Calculated properties

## AuAg in Pm-3m, no. 221
PET-OMat-S (machine-learned potential) results
ΔE relative to the CuPt-type structure: 7.97 meV per atom

## WSSe, sheet
r2SCAN meta-GGA results
remark: doubtful
VBM depth below vacuum: 5.41 eV